Computed values

Formula & Space group & Case & Functional & Remark & Result \\
\hline
W8Ta2Ti & C2/m & - & rev-vdW-DF2 & - & density of states within about 0.4 eV of the Fermi level 0.546 states/eV per atom \\
TiLi2Ag2S4 & I-42m & +1% uniaxial strain along [001] & PBE0 & - & onset of strong absorption (10 per μm) 4.007 eV; reflectance at 589 nm 16.14 %; refractive index at 589 nm 2.343; extinction coefficient at 589 nm 0.000; refractive index at 193 nm 1.360; extinction coefficient at 193 nm 1.221 \\
Pd10SeS7 & P1 & - & OFR2 & - & calculated band gap 0.00 eV \\
PtSn2NbS8 & P2/m & - & r2SCAN+rVV10 & - & density of states within about 0.4 eV of the Fermi level 0.239 states/eV per atom \\
In3CuPt2La3 & P-62m & - & SevenNet-l3i5 (machine-learned potential) & - & bulk modulus 78 GPa \\
ordered Cd0.875Zn0.125S0.875Se0.125 & R3m & - & HSE06 & - & calculated band gap 2.11 eV \\
PtSn2TiSe8 & P2/m & on the lattice of ZrSn2PtSe8 & PBE0 & - & calculated band gap 1.33 eV \\
W3S2Se4 & P3m1 & +1.5% uniaxial strain along [11-20] & HSE06+D3 & - & calculated smallest direct gap 1.156 eV; hole mass (harmonic mean over directions) 0.792 m_e; energy relative to the unstrained cell 2.413 meV/atom; uniaxial stress, positive in tension 3.050 GPa \\
Co6ZrGe4Si2 & P-6m2 & - & PET-OMat-S (machine-learned potential) & - & lowest optical phonon at the zone centre (negative if imaginary) -80.64 cm⁻¹ \\
C18H8N4O2 & C2/m & at 1 GPa & r2SCAN+D3(BJ) & without LO-TO splitting & highest zone-center phonon frequency 3194 cm-1 \\
In4Rh3 & R-3m & - & GGA-PBEsol & - & formation energy -0.40 eV/atom \\
RuCaC & P4/nmm & at 4.5 GPa & r²SCAN & - & change in volume -7.496 % \\
eta-Sn4Au & Ccce & +5.4% shear strain between [001] and [100] & GGA-PBEsol & - & density of states within about 0.2 eV of the Fermi level 0.443 states/eV per atom; energy relative to the unstrained cell 8.099 meV/atom; shear stress 1.789 GPa \\
ordered Fe2NiAl0.5Ga0.5 & P-4m2 & - & GGA-PBEsol & - & formation energy -0.24 eV/atom \\
Mg2Ba2As2O & I4/mmm & - & MACE-MPA-0 (machine-learned potential) & without LO-TO splitting & highest zone-center phonon frequency 291 cm-1 \\
MgGeS2 & P4/mmm & - & GAM & - & formation energy -0.48 eV/atom \\